Computed values

1. BiSn5Se6 [#12]: r²SCAN+rVV10 interband ε2 (3 eV) 17, interband ε2 (5 eV) 3.6
2. NaCa4(BO3)3 [#40]: r2SCAN gap slope with pressure 65.4 meV/GPa, computed gap slope with log volume -6.29 eV, computed least direct gap slope with log volume -6.28 eV, hydrostatic bulk modulus 96.2 GPa
3. Ba6PN2 [#12]: r²SCAN+rVV10 mean Bader charge (Ba) 0.91 e, mean Bader charge (P) -1.83 e, mean Bader charge (N) -1.83 e
4. Ba2Pd3CuSb4 [#115]: r2SCAN reflectance (450 nm) 34 %, reflectance (550 nm) 30 %, reflectance (633 nm) 49 %, reflectance (650 nm) 50 %
5. La2Mn2Ge2N [#12]: r2SCAN elastic constant (C46) 8.5 GPa
6. AgMnF6 [#139]: r²SCAN+U formation energy -2.02 eV per atom
7. La2Au3ZnAl4 [#115]: r2SCAN mean Bader basin volume (La) 22.4 Å³, mean Bader basin volume (Au) 33.3 Å³, mean Bader basin volume (Zn) 20.5 Å³, mean Bader basin volume (Al) 10.2 Å³
8. C14H30CoN2O16 [#2]: r²SCAN+U+rVV10 electron effective mass 13.00 electron masses
9. Sr2Ca3Sb3 [P63/mcm]: r²SCAN+rVV10 nearest neighbours (Ca–Sb) 3.11 Å, nearest neighbours (Sr–Sb) 3.39 Å
10. Y5Pt2In4 [#55]: r2SCAN resistivity times mean free path along worst axis 50.6 ×10⁻¹⁶ Ω m²
11. MnNbTe5 [#11]: r²SCAN+rVV10 volume 27.9 Å³ per atom
12. Rh3IrZn4 [#123]: r2SCAN shear modulus 87.2 GPa, Young's modulus 229 GPa, Poisson ratio 0.31, density 11.8 g/cm³, hydrostatic bulk modulus 204 GPa, universal anisotropy index 0.72
13. K4Sm3NpS8 [#166]: r²SCAN+rVV10 site moments without 4f moments (Np) 3.62 μB
14. LaMgIn3 [#119]: r2SCAN volume 26.7 Å³ per atom
15. α-Zn2P2O7 [C2/c]: r2SCAN mean Bader charge (Zn) 1.46 e, mean Bader charge (P) 3.89 e, mean Bader charge (O) -1.53 e
16. BaSrCmNbO6 [P-1]: r2SCAN energy above hull 13 meV/atom, cohesive energy 6.37 eV/atom, density 7.23 g/cm³, net moment 0.00 μB per formula unit, formation energy with spin-orbit coupling -3.253 eV/atom
17. YVB4 [P6/mmm]: r2SCAN colour CIELAB (L*) 78, colour CIELAB (a*) 1, colour CIELAB (b*) 4, colour CIELAB (C*) 4
18. Ba2MgSnSe5 [#36]: r²SCAN+rVV10 mean Bader charge (Ba) 1.45 e, mean Bader charge (Mg) 1.66 e, mean Bader charge (Sn) 1.25 e, mean Bader charge (Se) -1.16 e
19. C8H10CoN4O6S2 [#2]: r²SCAN+rVV10 shear modulus 14.2 GPa, Young's modulus 37.3 GPa, Poisson ratio 0.32, density 2.11 g/cm³, hydrostatic bulk modulus 29.2 GPa, universal anisotropy index 5.7
20. La6In5Sn [#65]: r2SCAN interband ε2 (0.5 eV) 33, interband ε2 (0.75 eV) 42, interband ε2 (1 eV) 52, interband ε2 (1.25 eV) 41, interband ε2 (1.5 eV) 33, interband ε2 (2 eV) 19
21. Na3Mn2PuS6 [C2/m]: r2SCAN sizes of spin moments (with spin-orbit coupling, Mn) 4.08 μB, sizes of spin moments (with spin-orbit coupling, Pu) 3.93 μB, net spin moment (with spin-orbit coupling) 12.84 μB per formula unit
22. LaYO2Br2 [#99]: r²SCAN+rVV10 electrons per atom (filled shells, O 2p) 4.8, band centre from the valence band top (filled shells, O 2p) -1.74 eV, electrons per atom (filled shells, Br 4p) 5.4, band centre from the valence band top (filled shells, Br 4p) -1.45 eV
23. RuC4O4F6 [#2]: r²SCAN+rVV10 gap slope with pressure -1.9 meV/GPa, computed gap slope with log volume 0.03 eV, computed least direct gap slope with log volume 0.01 eV, log moment slope with log volume 0.02, hydrostatic bulk modulus 13.5 GPa
24. Li2MgVF6 [#146]: r²SCAN+U magnetic moment 0.30 μB per atom